Calculated properties

r2SCAN+rVV10 run on individual W atom on the (110) surface of Mo finished: nearest Mo neighbor distance at the minimum-energy binding site = 2.41 Å, adsorption height at the most stable site, measured from the clean surface's topmost atom = 1.81 Å, atoms-in-molecules (AIM) charge at the lowest-energy site = -0.21 e, absolute Hirshfeld spin moment of the adatom at its most stable site = 0.00 μB